Task: estimate the r2SCAN+rVV10 result for the band of the antisymmetric N-H stretch of weakly hydrogen-bonded NH2 bonded to Ga (the higher in wavenumber of 2 such; 3 modes per cell) on GaN(0001) with Ga on-top site coverages θ(NH₂) = 0.75 and θ(NH₃) = 0.25 (1.0 nm² supercell) (remark: the slab has an unscreened polarization field; rough for a hydrogen-bonded group).
Answer: anharmonic wavenumber (Morse estimate) 3391 cm-1

Q: What does r2SCAN+rVV10 give for the band of the O-H stretch of weakly hydrogen-bonded OH bonded to two Al (mixed with the O-H stretch of hydrogen-bonded OH bonded to two Al; one mode per cell) at the reacting site after the step O-H* + MoF6 → O-MoF5* + HF on hydroxylated α-Al2O3(0001), with 15.3 bridging OH per nm² (1.4 nm² cell) (remark: such values missed their lab check in r2SCAN+rVV10; the product may have lower forms; rough for a hydrogen-bonded group)?
A: The anharmonic wavenumber (Morse estimate) is 3605 cm-1.

Task: estimate the r2SCAN+rVV10 result for the band of the O-H stretch of weakly hydrogen-bonded OH bonded to Si (the lower in wavenumber of 2 such; one mode per cell) at the reacting site after the step Hf-O-H* + HfCl4 → Hf-O-HfCl3* + HCl (earlier: HfCl4 binds at O-H and loses Cl as HCl, then H2O replaces the grafted group's Cl with OH, releasing HCl (three times)) on α-cristobalite SiO2(101) with 4.9 single silanols per nm² (1.6 nm² cell) (remark: such values missed their lab check in r2SCAN+rVV10; the product may have lower forms; rough for a hydrogen-bonded group).
Answer: anharmonic wavenumber (Morse estimate) 3433 cm-1

Q: What does r2SCAN+rVV10 give for the band of the symmetric N-H stretch of weakly hydrogen-bonded NH2 bonded to Si (one mode per cell) at the reacting site after the step N-MoCl4* + NH3 → N-MoCl3(NH2)* + HCl (earlier: MoCl5 binds at N-H and loses Cl as HCl; one surface proton had also moved) on β-phase Si₃N₄ (0001) surface with areal densities of 6.0 NH₂/nm² and 6.0 NH/nm² (1.5 nm² supercell) (remark: such values missed their lab check in r2SCAN+rVV10; the product may have lower forms; rough for a hydrogen-bonded group)?
A: The anharmonic wavenumber (Morse estimate) is 3323 cm-1.